O2SeTm2 [P-3m1], lattice fixed to that of Tm2O2S by LDA (VWN) -> magnetic moment 0.8 μB per atom
AuC4Nb8Sn3 [Imm2], external pressure of 1.5 GPa by PET-OMAD-S (machine-learned potential) -> average volume per atom 15 Å³/atom